First-principles data

formula	symmetry	theory	bulk elastic modulus [GPa]
AgMgIrF6	P-31c	r2SCAN	56
CaY5S6	C2/m	r2SCAN	93
WOF3	P212121	r2SCAN+U	37
YZrFe₂Ge₂C	Cm, #8	r2SCAN	130